Computed values

GGA-PBE gives the neutral Li self-interstitial (Li_i) in ordered Na0.5Li0.5NbO3 in R3 (40-site supercell) a largest host-atom relaxation distance of 0.453 Å. GGA-PBEsol predicts that a neutral N interstitial in TaAs in P-6m2 (36-atom cell) has a largest host-atom relaxation distance of 0.090 Å. GGA-PBEsol gives a neutral Cu interstitial in KCu3O2 in R-3m (24-atom cell) a largest host-atom relaxation distance of 2.185 Å. GGA-PBE gives the neutral As self-interstitial (As_i) in CuAu-ordered In0.5Al0.5As in P-4m2 (32-site supercell) a largest host-atom relaxation distance of 1.335 Å. GGA-PBEsol predicts that the neutral Si self-interstitial (Si_i) in zirconium copper silicide (Zr3Cu4Si2) in P31m (27-site supercell) has a largest host-atom relaxation distance of 1.632 Å. GGA-PBEsol gives the neutral H interstitial (H_i) in ordered Hf0.5Zr0.5N in P-6m2 (36-site supercell) a largest host-atom relaxation distance of 0.040 Å. r²SCAN+D3(BJ) predicts that a neutral S interstitial in Hf4TaS6Te4 in P-3m1 (45-atom cell) has a largest host-atom relaxation distance of 0.360 Å. r²SCAN gives the neutral In self-interstitial (In_i) in ordered InAs0.5Sb0.5 in P3m1 (36-site supercell) a largest host-atom relaxation distance of 0.208 Å. GGA-PBEsol predicts that the neutral S self-interstitial (S_i) in B1 PbS (32-site supercell) has a largest host-atom relaxation distance of 0.997 Å. PBE+D3(BJ) predicts that a neutral H interstitial in W2Mo2Se7Te in P3m1 (36-atom cell) has a largest host-atom relaxation distance of 0.063 Å. GGA-PBE gives the neutral Li interstitial (Li_i) in ordered Si0.75Sn0.25 in P-4m2 (32-atom supercell at +1.6% (001) epitaxial strain) a largest host-atom relaxation distance of 0.043 Å. GGA-PBEsol gives the neutral H interstitial (H_i) in Hg3SeTe2 in P3m1 (24-site supercell) a largest host-atom relaxation distance of 0.677 Å. GGA-PBEsol gives a neutral In interstitial in InGaPSb in R3m (28-atom cell) a largest host-atom relaxation distance of 2.611 Å. GGA-PBEsol predicts that a neutral missing O atom (v_O) (site 2 of 3) in lutetium gallium oxide (LuGaO3) in C2/m (30-site supercell) has a largest host-atom relaxation distance of 0.351 Å. GGA-PBEsol gives the neutral Ag self-interstitial (Ag_i) in silver sulfide (Ag2S) in Cmcm (24-atom supercell at -1% (001) epitaxial strain) a largest host-atom relaxation distance of 1.973 Å. GGA-PBEsol predicts that the neutral O self-interstitial (O_i) in Ba2OS in R-3m (28-site supercell) has a largest host-atom relaxation distance of 0.288 Å. r²SCAN gives the neutral Ca self-interstitial (Ca_i) in cubic Ca2Ge (48-site supercell) a largest host-atom relaxation distance of 0.175 Å. r²SCAN predicts that a neutral C interstitial in Ti7WC4 in R3m (24-atom cell) has a largest host-atom relaxation distance of 0.058 Å. r²SCAN predicts that a neutral missing O atom (Va_O) (2-fold site) in magnesium vanadium oxide (MgV2O6) in C2/m (27-site supercell) has a largest host-atom relaxation distance of 0.374 Å. GGA-PBEsol gives the neutral B interstitial (B_i) in barium ruthenium phosphide (BaRu2P2) in I4/mmm (25-site supercell) a largest host-atom relaxation distance of 0.120 Å. PBE+D3(BJ) predicts that the neutral S self-interstitial (S_i) in PtSSe in P-3m1 (24-site supercell) has a largest host-atom relaxation distance of 0.729 Å. GGA-PBE predicts that the neutral Se self-interstitial (Se_i) in PbSnSSe in R3m (28-site supercell) has a largest host-atom relaxation distance of 1.206 Å. GGA-PBEsol predicts that a neutral Si vacancy (site 5 of 6) in Si2CGe in P3m1 (36-atom cell) has a largest host-atom relaxation distance of 0.460 Å. GGA-PBEsol predicts that the neutral O interstitial (O_i) in C49 HfSi2 (30-site supercell) has a largest host-atom relaxation distance of 0.312 Å. rev-vdW-DF2 predicts that the neutral S self-interstitial (S_i) in ordered W0.5Mo0.5S2 in P-6m2 (24-site supercell) has a largest host-atom relaxation distance of 1.010 Å. GGA-PBEsol gives the neutral Li interstitial (Li_i) in GeSSe in C2 (36-site supercell) a largest host-atom relaxation distance of 0.197 Å. rev-vdW-DF2 predicts that a neutral H interstitial in WMo3Se2Te6 in Pmm2 (24-atom cell) has a largest host-atom relaxation distance of 0.070 Å. PBE+D3(BJ) gives a neutral F interstitial in SnSSe in P3m1 (24-atom cell) a largest host-atom relaxation distance of 0.699 Å. GGA-PBE gives the neutral Li interstitial (Li_i) in ScInSiGeO7 in P1 (33-site supercell) a largest host-atom relaxation distance of 0.534 Å. r²SCAN gives the neutral Ru self-interstitial (Ru_i) in lanthanum ruthenium phosphide (LaRu4P12) in Im-3 (34-site supercell) a largest host-atom relaxation distance of 0.434 Å. GGA-PBEsol gives a neutral Ca interstitial in Sr3CaHF7 in Amm2 (24-atom cell) a largest host-atom relaxation distance of 0.310 Å. GGA-PBE gives a neutral Ag interstitial in Ag3IBr2 in P-3m1 (24-atom cell) a largest host-atom relaxation distance of 0.300 Å.